Calculated properties

DFT-PBEsol gives Mg2AgInS4 (Cm) a theoretical band gap of 0.6 eV.
DFT-PBEsol predicts that a (110)-oriented surface of tetragonal Ir5InGa4 (P4/mmm, tetragonal) (4.2 Å film) has a theoretical band gap of 0.0 eV.
HSE12s gives a (101)-oriented surface of tetragonal V5Mo4Rh (P4/mmm, tetragonal) (11.9 Å film) a theoretical band gap of 0.0 eV.
DFT-HSE06 predicts that trigonal magnesium methanide (P-3m1, trigonal) has a theoretical band gap of 0.0 eV.
DFT-HSE06 predicts that a (100)-oriented surface of monoclinic Ta3Mo8 (C2/m, monoclinic) (11.3 Å film) has a theoretical band gap of 0.0 eV.
TASK predicts that Fr4Na3AgS4 (C2/m) has a theoretical band gap of 3.5 eV.
HSE06+D3(BJ) predicts that a 2D sheet of monoclinic V2MoS6 (C2/m, monoclinic) (1 layer) has a theoretical band gap of 0.0 eV.
HSE12s predicts that hexagonal BaAg2Ga3 (P6/mmm, hexagonal) has a theoretical band gap of 0.0 eV.